Computed values

As₈In₉RbTe₂ (P4̄m2) by r2SCAN+rVV10 -> bulk modulus B 48 GPa
CaMgGe2O6 (C2/c) by r2SCAN -> D_calc 4.28 g/cc, energy above the convex hull of competing phases -18 meV per atom, cohesion energy 5.32 eV/atom
antifluorite lithium telluride(111) slab, against: InP by band alignment (HSE06, as a correction to r2SCAN+rVV10) -> HSE06 conduction band offset relative to InP for the most stable surface 2.49 eV, HSE06 valence band offset (hole barrier) from InP at the most stable surface -0.73 eV, minimum band offset relative to InP (HSE06) -0.73 eV
N₄ScVZr₂ (I4/mmm), compare: mixture by RPBE -> V0 (RPBE) 11.54 Å^3/atom, formation energy computed using the RPBE functional -1.393 eV/atom, highest RPBE on-site magnetic moment 1.56 μ_B
BeCdTe₂ (Pmc2₁) by HSE06 -> valence band complexity factor Nv*K* from HSE06 1.1, hole mass mh along the lowest-mass direction with the HSE06 hybrid functional 0.21 mₑ, HSE06 hole effective mass along the heaviest direction 0.82 mₑ, smallest HSE06-calculated vertical energy distance from the hole band to the next band near the VB edge 0.21 eV, assured hole complexity factor calculated with the HSE06 hybrid functional 1.1, assured HSE06 hole DOS effective mass 0.41 mₑ
Al₈Ta₃Ti (P4/mmm) by r2SCAN -> bulk modulus B 141 GPa
Ba2(O2)2·H2O (Fmm2) by HSE06 -> calculated minimum direct band gap 4.34 eV, calculated electronic band gap Eg with SOC included 4.29 eV
holmium digallide(112) slab (Imma) by r2SCAN -> E_vac − EF 3.85 eV
BiO₆PbRbTe (Pmn2₁) by r2SCAN -> ΔHf -1.36 eV/atom
Se₄SrTm₂ (Pnma) by r2SCAN+rVV10 -> ΔHf -2.28 eV/atom
BiMg₈O₄₀RhSn₁₄(120) slab (Pm) by r2SCAN (remark: may be polar) -> surface formation energy 0.91 J/m^2
InLa₃O₆ (Cmc2₁) by r2SCAN, of the electrons alone, at long wavelengths -> optical birefringence 0.060, refractive index 2.051
GdAg7ZnSn3Te4Se8 (P1) by r2SCAN+rVV10 -> shear modulus G 9 GPa, modulus of elasticity 24 GPa
Al₁₀Si₂Sr₃ (I4/mmm) by r2SCAN -> ΔHf -0.25 eV/atom
Ge₃HgIn₃O₁₄Ta (R3̄m) by HSEsol -> magnetic moment per atom 0.00 μ_B/atom
Mg₃O₆W (Ia3̄), Cl interstitial by r2SCAN, against HSE06's band edges -> donor transition level below the conduction band minimum 3.25 eV, acceptor ionization energy 1.67 eV
MoHg7P12N (P63) by r2SCAN+rVV10 (remark: the magnetic order is undecided) -> site magnetic moment (max.) 1.85 μ_B, μ_0M_s 0.00 T, magnetic energy difference ΔE = E_other − EFM (lowest-energy other order) -4 meV per magnetic atom
Cu₂O₂Sr (I4₁/amd) by r2SCAN -> overpotential for water oxidation to O₂ 0.68 V, ΔG_O* − ΔG_OH* 1.91 eV, OH* binding free energy ΔG_OH 0.14 eV, distance of the descriptor ΔG(*O) − ΔG(*OH) from 1.6 eV 0.31 eV
BrC₆S₂Sc₆Ta₃ (P6₃/mmc) by r2SCAN -> magnetic moment per atom 0.00 μ_B/atom
Ag₈MgNi₂₁Pt₄₂(0001) slab (P3m1), slab: large by RPBE -> O adsorption energy (RPBE) 2.44 eV, E_ads of OOH (RPBE) 4.36 eV, relative adsorption energy Ead(O) − Ead(OOH) at the RPBE level -1.92 eV
MgSiTe3 (R-3), (0001) surface by r2SCAN+rVV10 -> surface formation energy 0.18 J/m^2
Al₂O₆W (P4₂/mnm) by HSE06 -> mean atomic volume 9.6 Å^3/atom
NaY2Al7C7 (P63/mmc) by r2SCAN -> ΔHf -0.35 eV/atom
HfN₁₂Y₁₀ (I4mm) by r2SCAN -> area-averaged γ of the equilibrium crystal shape (ECS) 0.64 J/m^2, percentage of total facet area from the dominant form in the equilibrium morphology 60 %, equilibrium crystal shape (ECS) flatness 2.96, elongation of the Wulff shape 1, Wulff crystal sphericity 0.70, 5 nm particle formation energy -1.749 eV/atom